First-principles data

Calculations on a Zn atom (bonded to 5 O; 3.17 Å from the defect) at an O vacancy with one H 2.4 Å away (charge -1; as H on metal; the missing O was bonded to 4 Zn; the metals nearest to the vacant site are Zn at 1.6 Å, Zn at 1.6 Å, Zn at 1.8 Å, Zn at 2.3 Å and Zn at 3.2 Å) in amorphous Ga-Zn oxide (Ga:Zn = 1:5) with HSE06 on r²SCAN geometries (remark: such values missed their lab check; a learned potential made the glass; the structure isn't a minimum in HSE06; it may ionize in a larger cell; metals trap two of the electrons, and in HSE06 such forms are almost never as stable as charge +1) yield a ⁶⁷Zn quadrupole coupling constant (C_Q) of -9.6 MHz.

With binary-encounter-Bethe (BEB) theory on G0W0 levels//ωB97X-D3(BJ), we obtain for gaseous TiHCl3 (name: trichlorohydridotitanium) (remark: not checked against measurements) a peak electron-impact total ionization cross section (TICS) of 13.7 Å² and a peak position of the electron-impact ionization cross section of 71 eV.

With RPBE on rescaled r²SCAN geometries, we obtain for a freestanding 5.01 nm (100) film of cubic iridium (space group Fm-3m) (26 atomic layers, 300 K, current along [011]) (remark: not checked against measurements) a Sharvin conductance per unit width of 108 G₀/nm, a Sharvin conductance per unit area of 1.65 ×10¹⁵ S/m², a per-area ballistic conductance ratio (G/A)/(G/A)_bulk of 0.829 and a bulk-normalized conductivity (CRTA, same τ as bulk) of 0.715.

With r²SCAN+rVV10 on rescaled rev-vdW-DF2 geometries, we obtain for one Nb atom filling a single Si vacancy 5.4 Å beneath the Sc-terminated (010) facet of ScSi (axes c < a < b) (remark: the same calculation in rev-vdW-DF2 missed its lab check on pure metals) a Nb-for-Si substitution energy vs. solid niobium and silicon of 3.89 eV.

Calculations on zinc blende GaN with Be on 8.33% of the cation sites and Hf on 8.33% of the cation sites (stress-free, one quasi-random Ga40Be4Hf4N48 cell) with r²SCAN (remark: the same calculation in HSE06 missed its lab check) yield a calculated energy gap (counting any defect levels) of 2.37 eV.

Calculations on orthorhombic phosphorus (space group Cmce) (black-phosphorus-type structure, axes a < c < b, in tension along [100], other stresses relaxed) with r²SCAN+rVV10 (remark: on a k-mesh that may miss the band edges) yield a calculated band-gap energy at 0% tensile elongation of 0.01 eV, a calculated band-gap energy at 1% tensile elongation of 0.01 eV, a calculated band-gap energy at 2.5% tensile elongation of 0.04 eV, a calculated band-gap energy at 5% tensile elongation of 0.12 eV, a calculated band-gap energy at 7.5% tensile elongation of 0.30 eV and a calculated band-gap energy at 10% tensile elongation of 0.27 eV.

With HSE06 (relaxed in HSE06), we obtain for fluorine incorporated in place of oxygen in an amorphous Ga-Zn-O network (Ga-to-Zn ratio of 1 to 2) (Fermi level at the conduction band minimum, against ½F2 and ½O2) (remark: a learned potential made the glass; not checked against measurements; some of its traps are shallow in r2SCAN, and may ionise in a larger cell) a SD of E_form over sites (charge state -1) of 0.45 eV.

Calculations on the reaction CH3CH2CH2CH2* → CH3CH2CH2CH* + H* on Mo/Si-terminated tetragonal MoSi2(110) with rev-vdW-DF2 yield a d(C–H) at the transition state for the bond being cleaved of 1.75 angstrom, an abs(ν_imag) at the TS, rigid slab of 760 1/cm, a total net Bader charge of the adsorbed species in the TS geometry of -0.98 e and a zero-point energy contribution to the forward activation barrier of -0.17 eV.